Within rev-vdW-DF2, the band of the bend of SiH bonded to three Si (8 modes per cell) at the reacting site after the step Si-H* + Hf(NEtMe)4 → Si-Hf(NEtMe)3* + HNEtMe on (111) face of silicon with one hydrogen atom chemisorbed on each outermost atom (1.2 nm² cell) (remark: the product may have lower forms) is found to have an intensity-weighted band center in the harmonic approximation of 602 1/cm.
The band of the O-H stretch of hydrogen-bonded OH bonded to Si (one mode per cell) at the reacting site after the step O-H* + O-SiH3* → (O)2SiH2* + H2 (earlier: SiH3(NiPr2) binds at O-H and loses NiPr2 as HNiPr2) on amorphous SiO2 with 4.1 OH per nm² (1.5 nm² cell) was studied in PBEsol (remark: such values missed their lab check in r2SCAN+rVV10; one small patch, and a learned potential made the glass; the product may have lower forms), where its harmonic vibrational frequency equals 3458 1/cm.